Calculations on a neutral sulfur antisite on the molybdenum site (site 1 of 2) in Mo2NbS8V (Cm) (24-atom cell, from the pure elements) with HSE06+D3(BJ) (remark: doubtful: it includes the strain energy of another functional's geometry) yield a defect formation energy of 4.68 eV.
With r²SCAN, we obtain for a neutral rhodium vacancy in PtRh3 (P63/mmc) (24-atom cell, Pt-rich) a defect formation energy of 1.03 eV.
Calculations on a neutral scandium antisite on the zinc site in OSc3Zn (Pm-3m) (40-atom cell, from the pure elements) with HSE06 (remark: doubtful: it includes the strain energy of another functional's geometry) yield a defect formation energy of 2.34 eV.
With r²SCAN+rVV10, we obtain for a neutral native germanium interstitial in ordered Ge0.4Si0.6 (I-4m2) (50-atom cell, Si-rich) (remark: doubtful: it includes the strain energy of another functional's geometry) a defect formation energy of 4.46 eV.
With MS1, we obtain for a neutral tellurium antisite on the selenium site (site 3 of 3) in Pb6Se5Te (Pmmm) (24-atom cell, from the pure elements) (remark: doubtful: it includes the strain energy of another functional's geometry) a defect formation energy of 0.28 eV.
With GGA-PBEsol, we obtain for a neutral gallium vacancy (site 1 of 2) in Al2As3Ga (Pm) (24-atom cell, from the pure elements) (remark: doubtful) a defect formation energy of 3.44 eV.
With r²SCAN+SOC, we obtain for a neutral Ga vacancy (site 1 of 3) in Sr3Ag2Ga7 (C2/m) (36-atom cell, from the pure elements) (remark: doubtful: it includes the strain energy of another functional's geometry) a defect formation energy of 1.27 eV.
With HSE06, we obtain for a neutral iron vacancy in FeRuTe4 (P2/m) (24-atom cell, from the pure elements) (remark: doubtful: it includes the strain energy of another functional's geometry) a defect formation energy of 1.60 eV.
Calculations on a neutral vanadium antisite on the silver site in Ag2FeO8RbV2 (P-3) (42-atom cell, from the pure elements) with r²SCAN (remark: not the ground state; doubtful) yield a defect formation energy of -2.51 eV.
Calculations on a neutral aluminum vacancy in Al3CoMg2 (P63/mmc) (36-atom cell, from the pure elements) with r²SCAN yield a defect formation energy of 1.27 eV.
With GAM, we obtain for neutral hydrogen at an interstitial site in CdMgTe6Zn4 (P1) (36-atom cell, from the pure elements) (remark: doubtful: it includes the strain energy of another functional's geometry) a defect formation energy of 2.34 eV.
With GGA-PBEsol, we obtain for a neutral germanium vacancy (site 10 of 12) in ordered Sn0.125Ge0.75Si0.125 (Cm) (48-atom cell, from the pure elements) (remark: doubtful: it relaxed to a cell whose proportions differ from the given one's by over 8%) a defect formation energy of 0.69 eV.
With vdW-DF, we obtain for a neutral palladium vacancy in tetragonal OPd (P42/mmc) (32-atom cell, O-rich) (remark: doubtful: it includes the strain energy of another functional's geometry) a defect formation energy of -0.56 eV.
With OFR2, we obtain for a neutral rhodium vacancy in GeRh2SiSr (I4mm) (25-atom cell, from the pure elements) (remark: doubtful: it includes the strain energy of another functional's geometry) a defect formation energy of 2.29 eV.
With LDA, we obtain for a neutral scandium antisite on the ruthenium site in Rh2RuSc4Sn (R-3m) (32-atom cell, from the pure elements) (remark: doubtful: it includes the strain energy of another functional's geometry) a defect formation energy of 1.66 eV.
Calculations on a neutral nickel vacancy (site 2 of 2) in CoNi6Pt (P-6m2) (24-atom cell, from the pure elements) with GGA-PBEsol yield a defect formation energy of 1.54 eV.
With PET-OMat-S (machine-learned potential), we obtain for a neutral cadmium vacancy in CdSn2Te3 (I4/mmm) (30-atom cell, from the pure elements) a defect formation energy of 0.54 eV.
With r²SCAN, we obtain for a neutral strontium vacancy in GeNi2Sr (P63/mmc) (32-atom cell, from the pure elements) a defect formation energy of 2.75 eV.
With r²SCAN, we obtain for a neutral native nitrogen interstitial in In2NNi6 (P4/mmm) (36-atom cell, from the pure elements) a defect formation energy of 2.39 eV.
With rev-vdW-DF2, we obtain for a neutral tin vacancy in ordered Si0.5Ge0.25Sn0.25 (Ama2) (32-atom cell, from the pure elements) (remark: doubtful: it includes the strain energy of another functional's geometry) a defect formation energy of -0.81 eV.
With r²SCAN+rVV10, we obtain for a neutral carbon vacancy (next to 2 Fe) in C2FeY2 (C2/m) (30-atom cell, from the pure elements) (remark: doubtful: it includes the strain energy of another functional's geometry) a defect formation energy of 1.24 eV.
With LDA, we obtain for a neutral rhodium antisite on the cerium site in Ce4Rh12Si (Im-3m) (34-atom cell, from the pure elements) (remark: doubtful: it includes the strain energy of another functional's geometry) a defect formation energy of 4.16 eV.
With rev-vdW-DF2, we obtain for a neutral selenium antisite on the tellurium site in ordered GeSe0.75Te0.25 (Pm) (32-atom cell, from the pure elements) a defect formation energy of -0.45 eV.
With PET-OMAD-S (machine-learned potential), we obtain for a neutral hafnium antisite on the tantalum site in Hf2NTaTi (P4/mmm) (30-atom cell, from the pure elements) a defect formation energy of -0.05 eV.
With optPBE-vdW, we obtain for a neutral aluminum vacancy (site 2 of 4) in Al9MoPtW (P312) (36-atom cell, from the pure elements) a defect formation energy of 1.09 eV.
With GGA-PBEsol, we obtain for a neutral nitrogen vacancy (site 2 of 4) in Al3Ga5N4P4 (Pm) (32-atom cell, from the pure elements) a defect formation energy of 2.27 eV.
Calculations on a neutral gold vacancy in AuLaS2 (Pmma) (32-atom cell, from the pure elements) with HSE06 (remark: doubtful: it includes the strain energy of another functional's geometry) yield a defect formation energy of 1.56 eV.
Calculations on a neutral tantalum vacancy (site 3 of 3) in Mo6Ta5Zr (C2/m) (24-atom cell, from the pure elements) with vdW-DF3-opt1 (remark: doubtful: it includes the strain energy of another functional's geometry) yield a defect formation energy of 4.86 eV.
Calculations on a neutral indium vacancy (site 1 of 2) in ordered In0.75Ga0.25P (P-4m2) (32-atom cell, from the pure elements) with GGA-PBEsol yield a defect formation energy of 4.11 eV.
Calculations on a neutral Li interstitial in Cd3STe2 (Imm2) (30-atom cell, from the pure elements) with HSE06 (remark: doubtful: it includes the strain energy of another functional's geometry) yield a defect formation energy of 0.09 eV.
Calculations on a neutral P interstitial in Al3PAsSb (C2221) (24-atom cell, from the pure elements) with GGA-PBEsol (remark: doubtful: it relaxed to a cell whose proportions differ from the given one's by over 8%) yield a defect formation energy of 2.40 eV.
With r²SCAN+SOC, we obtain for a neutral tungsten vacancy (site 2 of 3) in N4VW3 (Pmm2) (32-atom cell, from the pure elements) a defect formation energy of -2.36 eV.